Formula	Space group	Method	Remark	Result	experiment
CeHf3O8	#2	hybrid DFT (HSE06)	-	computed least direct gap 4.08 eV; computed band gap with spin-orbit coupling 3.97 eV; density 9.10 g/cm³; energy above competing phases 53 meV/atom	-
MgIn2GeN4	Pmn21	hybrid DFT (HSE06)	-	computed least direct gap 2.20 eV	-
Cu2MgSiSe4	Pmn21	hybrid DFT (HSE06)	-	computed least direct gap 2.11 eV; density 4.61 g/cm³; energy above competing phases -16 meV/atom	density = 4.676 g/cm³ (orthorhombic, single crystal, calculated from X-ray cell)
Sm3WO6Cl3	#176	hybrid DFT (HSE06)	4f levels left out	computed least direct gap 4.35 eV; computed band gap with spin-orbit coupling 4.31 eV	-